Task: estimate the DFT (r2SCAN) result for a near-interface V_Si at SiO<sub>2</sub>/relaxed Si<sub>0.5</sub>Ge<sub>0.5</sub>(001) (1.8 Å into the Si0.5Ge0.5 from interface 2, at a site bonded to 1 Ge + 1 O + 2 Si) (remark: one site in one model; not converged with the cell's size; the same calculation in HSE06 missed its lab check).
Answer: 0/-1 CTL relative to the Si<sub>0.5</sub>Ge<sub>0.5</sub> VBM 0.01 eV and -1/-2 CTL relative to the Si<sub>0.5</sub>Ge<sub>0.5</sub> VBM 0.46 eV